Formula	System	Method	Remark	Shortest O–H bond length [Å]	d<sub>max</sub>(O–H) [Å]	Shortest O–La bond length [Å]	d<sub>max</sub>(O–La) [Å]	H-to-acceptor separation in the shortest hydrogen bond donated to oxygen [Å]
hydroxyl-covered hexagonal La<sub>2</sub>O<sub>3</sub>(0001) bearing 10.0 OH groups per square nanometer	surface O atom (bonded to 2 H and 2 La; donating 2 H bonds to O; 0.3 Å above the adsorbate-free surface's top heavy atom) beside reacted acetic acid (split into C2H3O2 (on La) and H (on O)), coverage 0.83 per nm²	r2SCAN+rVV10	one of several forms of this termination; the surface is metastable, as it has a lower form; other products may be lower	0.98	1.01	2.61	3.08	1.56